First-principles data

r2SCAN run on Sr₂NiPd₃Sb₄ [P-4m2] finished: resistivity–mean free path product along the worst axis = 47.8 ×10⁻¹⁶ Ω m²
r2SCAN run on LaHg₂ [P6/mmm] finished: heat of formation = -0.6 eV atom⁻¹
r2SCAN run on Sn₄OF₆ [P2₁2₁2₁] finished: shear modulus G = 9.9 GPa, E-modulus = 23.8 GPa, Poisson ratio (ν) = 0.20, theoretical density = 4.67 g cm⁻³, bulk modulus B = 13.0 GPa, universal anisotropic index = 0.65
r²SCAN+rVV10 run on Bi₂Cu₂ScO₄Se₂ [I4/mmm] finished: real part of the dielectric function at 633 nm = 6.4, imaginary part of the relative permittivity at 633 nm = 1.5
r²SCAN+rVV10 run on PdN2F3 [C2/m] finished: heat of formation = -0.9 eV atom⁻¹
r²SCAN+U shifted to the HSE06 gap run on GaCrVO₆ [P4₂nm] finished: RI (long-wavelength limit) = 2.89, ε_∞ = 8.32, n(589 nm) = 3.02, optical birefringence (λ → ∞) = 0.191, birefringence at 589 nm = 0.135, absorption threshold for vertical transitions at α = 1 μm⁻¹ = 1.50 eV
r2SCAN run on CaMg₂Pt [Cmcm] finished: average Bader charge of Ca = 1.34 e, average Bader charge of Mg = 1.09 e, average Bader charge of Pt = -3.53 e
r²SCAN+rVV10 run on SrCaPtAl [R3m] finished: hyperbolic bandwidth = 0.00 eV, interband ε_2 averaged over 800–2500 nm = 21